DFT results

the molybdenum sigma-11 (332) grain boundary was studied in HSE06 (our DFT code, on a learned potential's structure, mesh ang: 26), where its boundary energy equals 2.176 J/m².
a Σ19(331) GB in Cu was studied in r²SCAN (VASP, on a learned potential's structure, cutoff ev: 450, mesh ang: 45), where its boundary energy equals 0.92 J/m².
the Ru(11-21) GB was studied in PET-MAD (a learned potential), where its boundary energy equals 0.68 J/m² and its excess volume equals 0.0357 Å.